Crystal; Symmetry; Case; Theory; Remark; Result
C2HgInSc; P-4m2; -; TPSS; -; calculated bandgap 0.00 eV
ordered RbGeBr1.5I1.5; Cm; on the lattice of Cs2Ge2Br3I3; PBE+D3(BJ); -; hole conductivity effective mass (directional harmonic mean) 0.060 m0
GeTi; P63/mmc; on the lattice of SnGe; PBE; -; lowest zone-center optical phonon frequency (negative if imaginary) 84.25 cm⁻¹
ordered PbHf0.5Zr0.5S3; Pmm2; -; LDA; doubtful; conduction-band effective mass 0.39 m0
ordered Sn0.2Si0.8C; I-4; -; PBEsol; -; "hole conductivity effective mass (directional harmonic mean) 0.480 m0; Hill shear modulus 159.6 GPa; Young's modulus (Voigt–Reuss–Hill average) 379.3 GPa; C11 382.7 GPa; C12 93.96 GPa"
AlIn6Sb7; Cm; -; PET-OMat-S (machine-learned potential); -; mean atomic volume 35.5 Å³/atom
ordered Mo0.25W0.75S2; -; two-dimensional (2D) nanosheet; PBEsol; -; calculated direct band gap 1.842 eV
ordered SrHf0.5Ti0.5O3; Amm2; -3% uniaxial strain along [010]; PBE; -; "cell parameter a 8.055 Å; unit-cell parameter b 5.592 Å; unit cell dimension c 5.870 Å; volumetric mass density 6.249 g/cm^3; average nearest-neighbor distance ⟨d_NN⟩ 2.088 Å; shortest bond length from O to its first coordination sphere 1.855 Å"
ordered Mg0.25Cd0.75Se; Amm2; -; PBE; -; hole conductivity effective mass (directional harmonic mean) 0.255 m0
AuH2NaO2; Pm; at 4 GPa; PBEsol; -; mean atomic volume 10.0 Å³/atom
ordered MoS1.25Te0.75; Pm; +2% uniaxial strain along [010]; PBE+D3(BJ); -; "longest Te bond length in the first coordination shell 2.711 Å; strain averaged over the two transverse directions -0.374 %"
ordered Hf0.25Zr0.75O2; Pmm2; +2.4% uniaxial strain along [001]; HSE06@PBE; -; calculated direct band gap 6.329 eV